1. GdY2Zn3 (space group P-3m1): DFT-r2SCAN density 6.46 g/cm3, E_hull (compound itself excluded from the hull) 3 meV per atom, cohesive energy of the solid 3.15 eV atom⁻¹, density of states at the Fermi energy 0.72 per eV per atom
2. Ir7Al (space group Cmmm): DFT-r2SCAN density 20.18 g/cm3, cohesive energy of the solid 6.90 eV atom⁻¹, density of states at the Fermi energy 0.628 per eV per atom
3. Li2Er8H8S9 (space group R-3m): DFT-PBEsol density 7.22 g/cm3
4. K₃ScBr₆ (space group R3̄): r²SCAN+rVV10 density 3.08 g/cm3, E_hull (compound itself excluded from the hull) 31 meV per atom, cohesive energy of the solid 3.55 eV atom⁻¹
5. HgBe₂F₆ (space group C2/c): r²SCAN+rVV10 density 4.99 g/cm3, E_hull (compound itself excluded from the hull) 43 meV per atom, cohesive energy of the solid 4.37 eV atom⁻¹
6. PbZn₂SnO₆ (space group R3̄): r²SCAN+rVV10 density 7.84 g/cm3, cohesive energy of the solid 4.22 eV atom⁻¹
7. CaIr₃B₂ (space group P6/mmm): DFT-r2SCAN density 13.32 g/cm3, cohesive energy of the solid 6.60 eV atom⁻¹, density of states at the Fermi energy 0.169 per eV per atom
8. TmNi₄In (space group F4̄3m): DFT-r2SCAN density 10.34 g/cm3, E_hull (compound itself excluded from the hull) -42 meV per atom, density of states at the Fermi energy 0.75 per eV per atom
9. hexagonal Y2O2S (space group P-3m1): DFT-r2SCAN density 4.89 g/cm3, cohesive energy of the solid 6.89 eV atom⁻¹; vs experiment: density 4.86 g/cm³
10. ThCoGe (space group Pnma): DFT-r2SCAN density 10.49 g/cm3, E_hull (compound itself excluded from the hull) 51 meV per atom, cohesive energy of the solid 5.40 eV atom⁻¹, density of states at the Fermi energy 0.16 per eV per atom
11. Bi₂MoO₆ (space group I4̄2m): r²SCAN+U density 7.19 g/cm3; vs experiment: Bi2MoO6 (γ, Pca21): density 8.26 g/cm³ (observed density)
12. GaSc[Rh(CN)₆]2: PBE-D3 density 1.84 g/cm3, maximum inscribed sphere diameter 3.88 angstrom
13. Y₂Ru₂Rh₃B₄ (space group Fmmm): DFT-r2SCAN density 8.15 g/cm3, E_hull (compound itself excluded from the hull) -18 meV per atom, cohesive energy of the solid 6.36 eV atom⁻¹, density of states at the Fermi energy 0.40 per eV per atom
14. LaAuC (space group C2/m): r²SCAN+rVV10 density 9.41 g/cm3, cohesive energy of the solid 5.75 eV atom⁻¹, density of states at the Fermi energy 0.44 per eV per atom
15. LuBi3O6 (space group R-3): DFT-r2SCAN density 8.83 g/cm3, E_hull (compound itself excluded from the hull) 67 meV per atom, cohesive energy of the solid 4.68 eV atom⁻¹
16. Gd₂Sb (space group I4/mmm): r²SCAN+rVV10 density 8.39 g/cm3, E_hull (compound itself excluded from the hull) -20 meV per atom, cohesive energy of the solid 4.81 eV atom⁻¹, density of states at the Fermi energy 0.47 per eV per atom